First-principles data

Task: estimate the DFT (r2SCAN) result for an O vacancy with Mg in place of Hf beside it near the interface of amorphous HfO2 on amorphous In2O3 (a-In2O3 side of interface 1, d = 0.6 Å) (remark: one site in one model; one charge is only metastable; the glass itself may hold the carrier; a nearby site is lower; a lower state of another sort isn't counted; the same calculation in HSE06 missed its lab check).
Answer: transition level above valence band of amorphous In2O3 (0/-2) 1.93 eV